Calculated properties

monoclinic HfZr3Se8 (C2/m) (+2.4% strain along the [100] axis, no transverse cell relaxation) was studied in r²SCAN, where its nearest-neighbor distance averaged over all atoms equals 2.685 Å, its shortest bond length from Zr to its first coordination sphere equals 2.674 Å and its maximum first-shell bond length around zirconium equals 2.965 Å. Within PET-OMAD-S (machine-learned potential), cubic mercuric fluoride (Fm-3m) is found to have a min. optical phonon freq. at Γ (imag. as negative) of 181.6 cm-1. Within GGA-PBE, tetragonal HZO (P-4m2) (+1.6% strain along the [110] axis, no transverse cell relaxation) (remark: without LO-TO splitting) is found to have a highest-frequency Γ mode without LO–TO splitting of 623 cm-1. Within HSE, rhombohedral Cd5STe4 (R3m) is found to have a theoretical smallest direct gap of 1.055 eV. tetragonal SrAl4 (I4/mmm) ((100)-plane biaxial strain: +1.6%) was studied in PET-MAD-S 1.6 (machine-learned potential), where its V/N equals 22.6 Å³ per atom. Within PBE+D3(BJ), orthorhombic AlB3N2P2 (Pmm2) is found to have a formation energy per atom of -0.20 eV atom⁻¹. Within WC, cubic MnFe (Pm-3m) (+3% strain along the [111] axis, no transverse cell relaxation) is found to have a magnetic moment of 1.53 μB/atom. Within r²SCAN, tetragonal ThIn4C4 (I4/m) is found to have a crystallographic density Dx of 8.333 g/cm3, a nearest-neighbor distance averaged over all atoms of 2.281 Å, a unit-cell edge length a of 9.102 Å, a unit-cell edge length c of 3.556 Å and a ⟨d⟩ from the In site to its 4 NNs of 2.318 Å. Within GGA-PBE, hexagonal Co5Cu3 (P-6m2) ((0001)-plane biaxial strain: +2.4%) is found to have a density of states N(E) averaged over approximately EF ± 0.2 eV of 0.832 states/eV per atom, an electron spin polarization in an energy window around EF of -59.98 %, a largest local magnetic moment (spin contribution) of 1.773 μB and a mean in-plane stress (negative in compression) of 7.709 GPa. Within GGA-PBE, cubic TaRu (Pm-3m) (with the lattice vectors of ZrRu) is found to have a nearest-neighbor distance averaged over all atoms of 2.831 Å and a ⟨d⟩ from the Ta site to its 8 NNs of 2.831 Å. Ba2ZrSnO6 (P4/mmm) (+1% biaxial strain in the (001) plane) was studied in GGA-PBEsol, where its strain perpendicular to the (001) plane equals -0.545 %. Within HSE, tetragonal ScGaN2 (P4/mmm) (-2.4% [100] uniaxial strain) is found to have a theoretical band gap of 0.48 eV.